Calculated properties

HSE (33% exact exchange) defect energies in mass action predicts that beryllium-doped GaAs with a dopant concentration of 10^20.7 cm⁻³, annealed at 550 °C after growth at 1000 °C, an anion share of 0.65 and a hydrogen partial pressure of 10^−1 bar (remark: in holes, at the solubility limit) has a log10 of the doping limit per cubic centimeter of 20.15.
HSE (25% exact exchange in Si, 33% in Ge) defect energies with mass action gives Ga-doped Ge (10^20.44 cm⁻³) grown at 900 °C (remark: in holes, at the solubility limit) a log10 of the doping limit per cubic centimeter of 20.72.
HSE (33% exact exchange) defect energies in mass action gives SnS, doped with 10^19.7 cm⁻³ Na, grown at 500 °C with anion share 1 (remark: in holes, at the solubility limit) a log10 of the doping limit per cubic centimeter of 19.78.
Our DFT code (r2SCAN) gives 4H-SiC with aluminum doping of 10^18 cm⁻³ for a growth temperature of 1900 °C and an anion share of 0.8 (remark: in holes, at the solubility limit) a log10 of the doping limit per cubic centimeter of 20.34.
VASP (PBEsol) predicts that ZnTe:Ag ([Ag] = 10^19.22 cm⁻³, growth temperature 1000 °C, anion share 1) (remark: in holes, at the solubility limit) has a log10 of the doping limit per cubic centimeter of 20.52.
Our DFT code (r2SCAN) gives WS$_2$:Ta ([Ta] = 10^20.6 cm⁻³, growth temperature 1100 °C, anion share 0.8) (remark: in holes, at the solubility limit) a log10 of the doping limit per cubic centimeter of 20.82.